First-principles data

Calculations on Ag5Te2Se in C2/c (+2.4% biaxial strain in the (001) plane) with v2-sregTM (remark: doubtful: the average over energy may be far from the value at the Fermi level itself, and can even change the other way) yield a DOS near EF (about ±0.4 eV) of 0.421 states/eV per atom.

With DFT-r2SCAN, we obtain for La4CuO7 in C2/m (-0.8% uniaxial strain along [100]) a DOS near EF (about ±0.4 eV) of 0.062 states/eV per atom, a strain energy per atom of 0.422 meV/atom and a uniaxial stress (tension positive) of -1.076 GPa.

With DFT-HSE06, we obtain for the Mg-Cd-Sc-Ag compound MgCdSc₃Ag in #139 a DOS near EF (about ±0.4 eV) of 0.588 states/eV per atom.

Calculations on 4Hc-tantalum diselenide in #186 (under +2.25% shear between [112̄0] and [0001]) with BEEF-vdW yield a DOS near EF (about ±0.4 eV) of 0.660 states/eV per atom, a strain energy per atom of 0.139 meV/atom and a shear component of the stress tensor of 0.078 GPa.

Calculations on the ruthenium cobalt silicide RuCo₃Si₈ in #65 with DFT (LDA) yield a DOS near EF (about ±0.4 eV) of 0.413 states/eV per atom.

With DFT-r2SCAN, we obtain for CoNiAg14 in Cmmm a DOS near EF (about ±0.4 eV) of 0.351 states/eV per atom, a spin polarization around the Fermi energy of -1.43 % and a maximum local spin moment of 1.984 Bohr magnetons.

With optB88-vdW, we obtain for BaAg2IrF8 in P2/m (+4.5% biaxial strain in the (100) plane) a DOS near EF (about ±0.4 eV) of 0.463 states/eV per atom, a spin polarization around the Fermi energy of -39.68 % and a maximum local spin moment of 0.608 Bohr magnetons.

With SOGGA, we obtain for r-TiAl₂ (at 5 GPa) a DOS near EF (about ±0.4 eV) of 0.433 states/eV per atom.